Simulation summary

| Formula | Space group | Method | Formation energy from the elements [eV/atom] | experimental value |
|---|---|---|---|---|
| NaGaTe2 | I-42d, tetragonal | r²SCAN+rVV10 | -0.69 | - |
| NdFeSi3 | I4mm | r²SCAN+rVV10 | -0.49 | - |
| In4GeS3 | I4/mmm | r²SCAN | -0.44 | - |
| CuIn3P2Te2 | P-4m2, tetragonal | r²SCAN+rVV10 | -0.33 | - |
| HfFe3Co8Ga4 | R-3m, rhombohedral | r²SCAN | -0.27 | - |
| MnNi7 | Fm-3m, cubic | r²SCAN | -0.08 | - |
| Mn2FeTaO6 | R3, rhombohedral | r²SCAN+U | -2.37 | - |
| Al2Si2O7 | C2/c, monoclinic | r²SCAN | -3.15 | Al2Si2O7 (metakaolinite): formation enthalpy = -792.7 kcal/mol (298 K) |